r2SCAN meta-GGA run on LaIn0.5Y0.5O3 (Pnma, #62), randomly mixed alloy finished: energy of formation = -3.27 eV per atom
r2SCAN+rVV10 with HSE06 band edges run on Cd4ZnTe5 (R3m), Cd on Zn's site, in the growth that favours it most (remark: Its formation energy is below zero at every Fermi level, so either the crystal takes up this defect in bulk, or a competing phase that would limit it isn't listed) finished: formation energy with Fermi level at valence band top (charge 0) = -0.20 eV
r2SCAN meta-GGA run on SnBe2SiAs4 (001) surface (I-4, #82), terminated by half a plane of BeSn over 2 As, from the bulk band edges finished: ionization potential = 4.76 eV
HSE06 hybrid DFT run on NbLiF6 (2-1-16) surface (R-3, #148), terminated by half a plane of F over F, 2 F, LiNb, half a plane of F and F, from the bulk band edges finished: electron affinity = 4.44 eV
r2SCAN meta-GGA run on Mg2BaF6 (100) surface (P4/mmm, #123), terminated by half a plane of BaF2 over Mg2F4, from the bulk band edges finished: ionization potential = 7.84 eV
r2SCAN meta-GGA run on B27 HfB, neutral B vacancy defect (Vac_B), in the boron-rich limit finished: unrelaxed formation energy = 3.70 eV
r2SCAN meta-GGA run on CsCl-type RuSi (Pm-3m, #221), Ag in dilute solid solution (remark: it replaces Si; with a chemical potential of -1.3 eV for the replaced atom) finished: heat of solution from its element = 0.97 eV
r2SCAN meta-GGA run on Al3Ir (P63/mmc, #194), neutral Ir vacancy defect (Vac_Ir), in the iridium-rich limit finished: unrelaxed formation energy = 5.15 eV, change of net moment = 0.0 μB